{"formula": "Nb2Sr6O11", "sg": "P1", "xc": "HSE06 hybrid DFT", "calculated band gap [eV]": 5.07}